Calculated properties

crystal  symmetry  theory  density of states within about 0.4 eV of the Fermi level [states/eV per atom]
Ba₂Zn₄Ga₃Ge  No. 21  HSE06  0.386